At the harmonic transition-state theory on optB88-vdW//rev-vdW-DF2 level, the loss of one O atom from adsorbed CH$_2$CHO to the Mo(110) surface, leaving CH$_2$CH* and O* (remark: the same calculation in rev-vdW-DF2 missed its lab check on barriers) shows a log10 of the forward rate constant in s⁻¹ (200 °C) of 8.1, a log10 of the forward rate constant in s⁻¹ (300 °C) of 9.0, a log10 of the forward rate constant in s⁻¹ (400 °C) of 9.6 and a log10 of the backward rate constant in s⁻¹ (300 °C, per site at unit coverages) of -6.2. According to harmonic transition-state theory on rev-vdW-DF2, the elementary step *Al(N(CH$_3$)$_2$) + *H → *Al + *HN(CH$_3$)$_2$ on the Al/Ni termination of NiAl(110) (remark: this method missed its lab check on barriers; the saddle is only one stage's, and another may be higher; DFT didn't follow the whole path) has a log10 of the forward rate constant in s⁻¹ (200 °C, per site at unit coverages) of -1.4, a log10 of the forward rate constant in s⁻¹ (300 °C, per site at unit coverages) of 1.0, a log10 of the forward rate constant in s⁻¹ (400 °C, per site at unit coverages) of 2.7 and a log10 of the backward rate constant in s⁻¹ (300 °C, per site at unit coverages) of 8.6. At the harmonic transition-state theory on optB88-vdW//rev-vdW-DF2 level, the surface reaction WO(OH)Cl$_2$_ads → WOCl$_2$_ads + OH_ads on tetragonal WSi$_2$(112), Si termination (remark: the same calculation in rev-vdW-DF2 missed its lab check on barriers; the surface itself rearranges) shows a log10 of the forward rate constant in s⁻¹ (200 °C) of 11.9, a log10 of the forward rate constant in s⁻¹ (300 °C) of 12.1, a log10 of the forward rate constant in s⁻¹ (400 °C) of 12.3 and a log10 of the backward rate constant in s⁻¹ (300 °C, per site at unit coverages) of 6.2. At the harmonic transition-state theory on RPBE//rev-vdW-DF2 level, the loss of one O atom from adsorbed CHCCHCO to the Rh(111) surface, leaving CHCCHC* and O* shows a log10 of the forward rate constant in s⁻¹ (200 °C) of -5.5, a log10 of the forward rate constant in s⁻¹ (300 °C) of -2.3, a log10 of the forward rate constant in s⁻¹ (400 °C) of 0.0, a log10 of the backward rate constant in s⁻¹ (300 °C, per site at unit coverages) of -0.1 and a log10 of the reaction probability per collision from the gas (300 °C) of -0.1. According to harmonic transition-state theory on RPBE//rev-vdW-DF2, the PH$_3$_ads → PH$_2$_ads + H_ads step on the Ru/Si-terminated surface of CsCl-type RuSi(110) (remark: the saddle is mainly another motion than the bond's breaking) has a log10 of the forward rate constant in s⁻¹ (200 °C) of 8.2, a log10 of the forward rate constant in s⁻¹ (300 °C) of 8.8, a log10 of the forward rate constant in s⁻¹ (400 °C) of 9.3, a log10 of the backward rate constant in s⁻¹ (300 °C, per site at unit coverages) of 8.7 and a log10 of the reaction probability per collision from the gas (300 °C) of -0.1. At the harmonic transition-state theory on rev-vdW-DF2 level, the reaction CNH2* → CNH* + H* on Mo/N-terminated β-Mo2N(001) (remark: this method missed its lab check on barriers) shows a log10 of the forward rate constant in s⁻¹ (200 °C) of 1.0, a log10 of the forward rate constant in s⁻¹ (300 °C) of 3.2 and a log10 of the forward rate constant in s⁻¹ (400 °C) of 4.8. According to harmonic transition-state theory on RPBE//rev-vdW-DF2, the reaction Ru(EtCp)2* → Ru(EtCp)* + (EtCp)* on Ru(10-15) (remark: the reactant is unbound in this method, so this means little) has a log10 of the forward rate constant in s⁻¹ (200 °C) of 12.5, a log10 of the forward rate constant in s⁻¹ (300 °C) of 12.5 and a log10 of the forward rate constant in s⁻¹ (400 °C) of 12.5. At the harmonic transition-state theory on optB88-vdW//rev-vdW-DF2 level, Ta(CH$_3$)$_3$Cl$_2$* + H* → Ta(CH$_3$)$_2$Cl$_2$* + CH$_4$* on the N-terminated ε-TaN(10-11) surface (remark: the same calculation in rev-vdW-DF2 missed its lab check on barriers; a lower path, on which other bonds change too, may exist; a much lower path may exist) shows a log10 of the forward rate constant in s⁻¹ (200 °C, per site at unit coverages) of -6.1, a log10 of the forward rate constant in s⁻¹ (300 °C, per site at unit coverages) of -2.8, a log10 of the forward rate constant in s⁻¹ (400 °C, per site at unit coverages) of -0.4 and a log10 of the backward rate constant in s⁻¹ (300 °C, per site at unit coverages) of -5.1.